Computed values

(101)-oriented alpha-cristobalite SiO₂ with 4.9 Q3 Si-OH surface sites per nm², band of the O-H stretch of weakly hydrogen-bonded OH bonded to Si (one mode per cell) at the reacting site after the step O-H* + Hf(OiPr)4 → O-Hf(OiPr)3* + iPrOH, 1.6 nm² cell; PBEsol (remark: not checked against measurements; another conformer than in r2SCAN+rVV10; the product may have lower forms; rough, from few k-points); absolute IR intensity A per cell (E ∥ surface, both directions summed): 500 km/mol
MgO, B-on-O substitution; r2SCAN with HSE06 band edges (remark: an unsure finite-size correction; the host's gap may be too narrow); transition level ε(4+/3+) measured from the VBM: 1.89 eV
gaseous Hmmp, name: 1-methoxy-2-methyl-2-propanol; G0W0@ωB97X-D3(BJ)//ωB97X-D3(BJ); IE of occupied level 1, numbered from the top with degenerate levels merged: 10.4 eV; IE of occupied level 2, numbered from the top with degenerate levels merged: 11.7 eV; IE of occupied level 3, numbered from the top with degenerate levels merged: 12.2 eV; IE of occupied level 4, numbered from the top with degenerate levels merged: 12.9 eV; IE of occupied level 5, numbered from the top with degenerate levels merged: 13.7 eV; IE of occupied level 6, numbered from the top with degenerate levels merged: 14.5 eV
clean AlSb(110) surface, reaction AsH3(g) → AsH2* + H* (dissociative adsorption; AsH2 goes to the Al atom and H to the Sb atom) at two bonded surface atoms (bare Al and bare Sb), 1.61 nm² cell; r2SCAN+rVV10 (remark: not checked against measurements); adsorption energy of the reactant before it reacts (negative values mean binding): -0.79 eV; reaction energy from separated reactants to product: -0.35 eV; product energy referenced to the separated reactants, at the energetically preferred site found: -0.77 eV